DFT results

According to r2SCAN, monoclinic KCo3O6 (#12) has a net magnetic moment of 0.00 μB/atom. At the r2SCAN+rVV10 level, monoclinic Na3BP2 (#15) shows a net magnetic moment of 0.00 μB/atom. According to r2SCAN, monoclinic Ta6Ni7Ir2Pt5 (#8) has a net magnetic moment of 0.00 μB/atom. According to r2SCAN, tetragonal SrWO4 (#121) has a net magnetic moment of 0.00 μB/atom. According to PBE, ZrRuSi (P-62m) has a net magnetic moment of 0.00 μB/atom. According to r2SCAN, rhombohedral Mn2NiAuSb2 (#160) has a net magnetic moment of 1.50 μB/atom. At the PBE level, vacancy-ordered double perovskite K2SeBr6 shows a net magnetic moment of 0.00 μB/atom. At the HSE06+D3 level, Hg3O2Cl2 (I213) shows a net magnetic moment of 0.00 μB/atom. According to r2SCAN, Nb3Rh (Pm-3n) has a net magnetic moment of 0.00 μB/atom. According to r2SCAN, cubic YNi2In (#225) has a net magnetic moment of 0.00 μB/atom. At the r2SCAN level, monoclinic Rb2KIrO6 (#12) shows a net magnetic moment of 0.00 μB/atom. According to PBE, Be2(HSO4)2(SO4) (P1) has a net magnetic moment of 0.00 μB/atom.